Task: estimate the RPBE//rev-vdW-DF2 result for the reaction AlH3(N(CH3)3)* → AlH2(N(CH3)3)* + H* on Mo(110) precovered with 2.3 acac per nm² (1.75 nm² cell, acac: acetylacetonate) (remark: the layer has a lower arrangement that the search missed).
Answer: transition-state energy referenced to the vapor-phase reactant -1.20 eV

Q: What does RPBE//rev-vdW-DF2 give for the loss of one H atom from adsorbed RhH(PF3)4 to the Rh(111) surface, leaving Rh(PF3)4* and H*, at a hydrogen precoverage of 7.6 atoms per nm² (cell cross-section 1.57 nm^2)?
A: The transition-state energy referenced to the vapor-phase reactant is 1.41 eV.

Task: estimate the RPBE//rev-vdW-DF2 result for N2H4* → NH2NH* + H* on Ru(10-15) at a DMPD precoverage of 1.2 nm⁻² (1.69 nm² cell, dmpd: 2,4-dimethylpentadienyl) (remark: any barrier to entering the layer is left out).
Answer: transition-state energy referenced to the vapor-phase reactant -0.12 eV

Task: estimate the RPBE//rev-vdW-DF2 result for splitting of SiH(CH3)3* into SiH(CH3)2* and CH3* on the (111) face of iridium with preadsorbed fluorine at 11.6 × 10¹⁴ cm⁻² (cell cross-section 1.03 nm^2) (remark: any barrier to entering the layer is left out; only an estimate, as no saddle converged).
Answer: transition-state energy referenced to the vapor-phase reactant 0.43 eV

Q: What does r²SCAN+rVV10//rev-vdW-DF2 give for the dissociation of adsorbed CH3CHCH2 into adsorbed CH2CHCH2 and adsorbed H on the Si-terminated (011) surface of PtSi (b < a < c setting) precovered with 12.7 Pt per nm² (cell cross-section 1.58 nm^2) (remark: the same calculation in rev-vdW-DF2 missed its lab check on clean surfaces' barriers; the layer has a lower arrangement that the search missed; the surface itself rearranges; counts from the reactant's rearranged layer; the layer is metastable)?
A: The transition-state energy referenced to the vapor-phase reactant is -0.86 eV.

Task: estimate the rev-vdW-DF2 result for the reaction Co(iPr-dad)2* → Co(CH3CH(CH3)NCHCNCH(CH3)CH3)(iPr-dad)* + H* on Si-terminated CoSi2(111) precovered with 0.7 iPr-dad per nm² (1.49 nm² cell, iPr-dad: 1,4-diisopropyl-1,4-diazabutadiene) (remark: this method missed its lab check on clean surfaces' barriers; any barrier to entering the layer is left out).
Answer: transition-state energy referenced to the vapor-phase reactant -0.32 eV

Task: estimate the RPBE//rev-vdW-DF2 result for MoOCl4* → MoOCl3* + Cl* on H-precovered, Si-terminated tetragonal MoSi2(112) (7.3 H/nm²) (cell cross-section 1.24 nm^2) (remark: the saddle has no imaginary mode on a rigid slab; the surface itself rearranges; the layer rearranges into a higher form than its reference, and a lower one may exist; any barrier to entering the layer is left out).
Answer: transition-state energy referenced to the vapor-phase reactant -0.36 eV

Task: estimate the optB88-vdW//rev-vdW-DF2 result for the reaction AlI3* → AlI2* + I* on Al/Sc-terminated Al3Sc(111) precovered with 2.5 (MeCp) per nm² (cell cross-section 2.03 nm^2) (remark: the same calculation in rev-vdW-DF2 missed its lab check on clean surfaces' barriers; the surface itself rearranges; may include a further rebuilding of the surface).
Answer: transition-state energy referenced to the vapor-phase reactant -1.59 eV

Task: estimate the RPBE//rev-vdW-DF2 result for the reaction Ni(CH2CHCH2)2* → Ni(CH2CHCH2)(CH2CCH2)* + H* on Ni-terminated δ-Ni2Si(100) (axes b < a < c) precovered with 2.9 N(CH3)2 per nm² (1.05 nm² cell) (remark: the layer rearranges into a higher form than its reference, and a lower one may exist).
Answer: transition-state energy referenced to the vapor-phase reactant 1.83 eV

Task: estimate the rev-vdW-DF2 result for the dissociation of adsorbed SiH3N(CH3)2 into adsorbed SiH2N(CH3)2 and H on Co/Si-terminated CoSi(100) with 8.5 preadsorbed Cl atoms per nm² (cell cross-section 1.17 nm^2) (remark: this method missed its lab check on clean surfaces' barriers; the surface itself rearranges; the layer rearranges into a higher form than its reference, and a lower one may exist; any barrier to entering the layer is left out).
Answer: transition-state energy referenced to the vapor-phase reactant 0.28 eV

Q: What does optB88-vdW//rev-vdW-DF2 give for the reaction Ni(Me-amd)2* → Ni(CH3NC(CH3)NCH2)(Me-amd)* + H* on Al/Ni-terminated NiAl(110) precovered with 5.5 C2H5 per nm² (1.64 nm² cell, Me-amd: N,N'-dimethylacetamidinate) (remark: the same calculation in rev-vdW-DF2 missed its lab check on clean surfaces' barriers; the barrier may be far too high, as the path may not begin at the reactant's lowest pose; counts from the reactant's rearranged layer; the top may be too high, as its layer is in a higher form than the reactant's; the search may have missed a lower arrangement of the layer; getting through the layer probably has a higher barrier)?
A: The transition-state energy referenced to the vapor-phase reactant is 0.90 eV.

Task: estimate the rev-vdW-DF2 result for the elementary step TiBr4* → TiBr3* + Br* on the Al termination of Al3Ti(110) at 17.1 nm⁻² H precoverage (cell cross-section 1.4 nm^2) (remark: this method missed its lab check on clean surfaces' barriers; the layer rearranges into a higher form than its reference, and a lower one may exist; the search may have missed a lower arrangement of the layer; any barrier to entering the layer is left out).
Answer: transition-state energy referenced to the vapor-phase reactant -0.73 eV

Q: What does optB88-vdW//rev-vdW-DF2 give for the reaction Ru(tmm)(CO)3* → Ru(CH2C(CH)CH2)(CO)3* + H* on Al-terminated RuAl(100) precovered with 22.3 Ru per nm² (1.61 nm² cell, tmm: trimethylenemethane) (remark: the same calculation in rev-vdW-DF2 missed its lab check on clean surfaces' barriers; the program warned about an electronic state; the search may have missed a lower arrangement of the layer)?
A: The transition-state energy referenced to the vapor-phase reactant is -4.69 eV.

Q: What does rev-vdW-DF2 give for the elementary step Nb(CH3)3Cl2* → Nb(CH2)(CH3)2Cl2* + H* on the Si termination of NbSi2(10-12) at 7.8 nm⁻² Cl precoverage (cell cross-section 1.53 nm^2) (remark: this method missed its lab check on clean surfaces' barriers; the layer has a lower arrangement that the search missed; the surface itself rearranges; the layer rearranges into a higher form than its reference, and a lower one may exist)?
A: The transition-state energy referenced to the vapor-phase reactant is 1.21 eV.